{"compound": "Cu4Y(001) surface", "space_group": "I4/mmm", "system": "6.7 Å thick film", "method": "LDA", "remark": "doubtful: it includes the strain energy of another functional's geometry", "surface energy [J/m2]": 1.41}
{"compound": "GaPdSc(001) surface", "space_group": "Pnma", "system": "3.7 Å thick film", "method": "r2SCAN", "surface energy [J/m2]": 1.77}
{"compound": "ZnCu6(10-11) surface", "space_group": "R-3", "system": "12.7 Å thick film", "method": "r2SCAN+D3(BJ)", "surface energy [J/m2]": 2.43}
{"compound": "YSr2S3(11-20) surface", "space_group": "P-3m1", "system": "8.1 Å thick film", "method": "PBEsol", "surface energy [J/m2]": 0.98}
{"compound": "NbSrNO2(100) surface", "space_group": "I4cm", "system": "11.1 Å thick film", "method": "SevenNet-0 (machine-learned potential)", "surface energy [J/m2]": 0.87}
{"compound": "AlGaBa(11-20) surface", "space_group": "P-6m2", "system": "8.9 Å thick film", "method": "MACE-MPA-0 (machine-learned potential)", "surface energy [J/m2]": 0.70}
{"compound": "Hf3C2", "space_group": "R-3m", "system": "(11-20) surface, 6.5 Å film", "method": "PBEsol", "surface energy [J/m2]": 3.07}
{"compound": "LaScO3", "space_group": "P21/m", "system": "(001) surface, 6.4 Å film", "method": "HSE06", "surface energy [J/m2]": 0.63}
{"compound": "AlGaCu(100) surface", "space_group": "P4/nmm", "system": "22.4 Å thick film", "method": "SevenNet-0 (machine-learned potential)", "surface energy [J/m2]": 0.81}
{"compound": "Y2La3(0001) surface", "space_group": "R-3m", "system": "14.6 Å thick film", "method": "LDA", "remark": "doubtful: it includes the strain energy of another functional's geometry", "surface energy [J/m2]": 0.81}
{"compound": "AlTi2O5(001) surface", "space_group": "Cmcm", "system": "4.8 Å thick film", "method": "r2SCAN+D3(BJ)", "surface energy [J/m2]": 1.84}
{"compound": "Mo4WNb(100) surface", "space_group": "Cmm2", "system": "6.3 Å thick film", "method": "rev-vdW-DF2", "remark": "doubtful: it includes the strain energy of another functional's geometry", "surface energy [J/m2]": 3.59}